| Formula | Case | Functional | Remark | Result |
|---|---|---|---|---|
| HCHO(ads) → CH2(ads) + O(ads) on Ru(0001) with 1.3 nm⁻² of preadsorbed 2,3-dimethylbutadiene | 1.59 nm² cell, dmbd: 2,3-dimethylbutadiene | harmonic transition-state theory on RPBE//rev-vdW-DF2 | - | log10(kf/s⁻¹) at 200 °C 4.7; log10(kf/s⁻¹) at 300 °C 6.2; log10(kf/s⁻¹) at 400 °C 7.3; lg(k_rev/s⁻¹) at 300 °C, site-normalised, unit coverages -4.3 |
| N2H4* → NH2NH* + H* on Ir(100) | - | harmonic transition-state theory on r2SCAN+rVV10//rev-vdW-DF2 | the same calculation in rev-vdW-DF2 missed its lab check on barriers | log10(kf/s⁻¹) at 200 °C 7.5; log10(kf/s⁻¹) at 300 °C 8.4; log10(kf/s⁻¹) at 400 °C 9.2; lg(k_rev/s⁻¹) at 300 °C, site-normalised, unit coverages 3.3; log10 of the fraction of gas-phase collisions with the surface that lead to reaction at 300 °C 0.0 |
| the reaction RhCl(CO)* → Rh(CO)* + Cl* on Rh(100) | - | harmonic transition-state theory on rev-vdW-DF2 | this method missed its lab check on barriers | log10(kf/s⁻¹) at 200 °C 10.4; log10(kf/s⁻¹) at 300 °C 10.7; log10(kf/s⁻¹) at 400 °C 10.9; lg(k_rev/s⁻¹) at 300 °C, site-normalised, unit coverages 10.8 |
| surface reaction CH2N* → HCN* + H* on aluminum-terminated D023-ZrAl3(110) | - | harmonic transition-state theory on RPBE//rev-vdW-DF2 | - | log10(kf/s⁻¹) at 200 °C -0.4; log10(kf/s⁻¹) at 300 °C 1.9; log10(kf/s⁻¹) at 400 °C 3.6; lg(k_rev/s⁻¹) at 300 °C, site-normalised, unit coverages 6.6 |
| the reaction HCHO* → CH2* + O* on Mo(110) precovered with 6.2 I per nm² | 1.12 nm² cell | harmonic transition-state theory on optB88-vdW//rev-vdW-DF2 | the same calculation in rev-vdW-DF2 missed its lab check on clean surfaces' barriers | log10(kf/s⁻¹) at 200 °C 10.2; log10(kf/s⁻¹) at 300 °C 10.8; log10(kf/s⁻¹) at 400 °C 11.2; lg(k_rev/s⁻¹) at 300 °C, site-normalised, unit coverages -5.5 |